Simulation summary

When Ba2YAlS5 (space group Cmc21) (at 600 K) is calculated with r²SCAN+rVV10, the frequency at which the normalised accumulated lattice thermal conductivity for 100 nm crystallites reaches 50% is 55 1/cm and the frequency at which the normalised accumulated lattice thermal conductivity for 100 nm crystallites reaches 90% is 176 1/cm.
When LiNi<sub>2</sub>O<sub>10</sub>P<sub>3</sub> (space group No. 11) (absolute temperature 300 K) is calculated with r²SCAN+U, the frequency at which the normalised accumulated lattice thermal conductivity for 100 nm crystallites reaches 50% is 85 1/cm and the frequency at which the normalised accumulated lattice thermal conductivity for 100 nm crystallites reaches 90% is 209 1/cm.
We ran DFT (r2SCAN) on LiTaO2 (space group P63/mmc) (at 600 K) and found that its frequency at which the normalised accumulated lattice thermal conductivity for 100 nm crystallites reaches 50% is 165 1/cm and its frequency at which the normalised accumulated lattice thermal conductivity for 100 nm crystallites reaches 90% is 244 1/cm.
We ran r²SCAN+rVV10 on BaP<sub>15</sub> (space group No. 2) (absolute temperature 600 K) and found that its frequency at which the normalised accumulated lattice thermal conductivity for 100 nm crystallites reaches 50% is 53 1/cm and its frequency at which the normalised accumulated lattice thermal conductivity for 100 nm crystallites reaches 90% is 181 1/cm.
We ran r²SCAN+rVV10 on Ag<sub>2</sub>BeSe<sub>4</sub>Sn (space group No. 82) (absolute temperature 300 K) and found that its frequency at which the normalised accumulated lattice thermal conductivity for 100 nm crystallites reaches 50% is 36 1/cm and its frequency at which the normalised accumulated lattice thermal conductivity for 100 nm crystallites reaches 90% is 87 1/cm.
We ran DFT (r2SCAN) on AlB<sub>3</sub>O<sub>7</sub>Sr (space group No. 67) (absolute temperature 300 K) and found that its frequency at which the normalised accumulated lattice thermal conductivity for 100 nm crystallites reaches 50% is 185 1/cm and its frequency at which the normalised accumulated lattice thermal conductivity for 100 nm crystallites reaches 90% is 519 1/cm.
We ran r²SCAN+U on CrSnO4 (space group C2/m) (at 600 K) and found that its frequency at which the normalised accumulated lattice thermal conductivity for 100 nm crystallites reaches 50% is 135 1/cm and its frequency at which the normalised accumulated lattice thermal conductivity for 100 nm crystallites reaches 90% is 332 1/cm.
When marcasite FeS2 (space group Pnnm) (at 300 K) is calculated with DFT (r2SCAN), the frequency at which the normalised accumulated lattice thermal conductivity for 100 nm crystallites reaches 50% is 206 1/cm and the frequency at which the normalised accumulated lattice thermal conductivity for 100 nm crystallites reaches 90% is 311 1/cm.